DFT results

Crystal, Symmetry, Theory, K0 [GPa]
Sr2LaHfO6, C2/m, PBEsol, 112
MoTaS₃Te, P3m1, HSE06+D3(BJ), 70
Ni₄LuY₃Sb₄, P4̄3m, PBEsol, 103
Y₄O, Pm3̄m, BEEF-vdW, 62
ZrSrAs₂O₈, C2/m, HSE06, 55
In₂RhPd, Fm3̄m, BEEF-vdW, 120
AgGeNO, Pmc2₁, MACE-MPA-0 (machine-learned potential), 68
TiAg₂Cs₂Se₄, C222, MACE-MPA-0 (machine-learned potential), 19
HfSr₄Ge₃O₁₂, P1̄, PBEsol, 174
Pb₂VCl₆, C2/m, rVV10, 29
Nb₄SeS₃, P6̄m2, PBEsol, 184
Sn₄AsI₅, C2/m, PET-OMat-S (machine-learned potential), 12
HgAg₂GeTe₄, I4̄2m, PET-OMat-S (machine-learned potential), 37
Mg₂Cs₂PSb, P4mm, PBEsol, 21
FeRh2In, P4/mmm, N12, 182
Pb2BO3Br, P321, PBEsol, 33